Simulation summary

| crystal | symmetry | system | theory | remark | effective formation energy at low temperature (stoichiometric crystal) [eV] |
|---|---|---|---|---|---|
| cobalt silicide (CoSi2) | Fm-3m, No. 225 | cobalt vacancy (VCo) | r2SCAN + dilute-defect thermodynamics | not checked against measurements | 0.88 |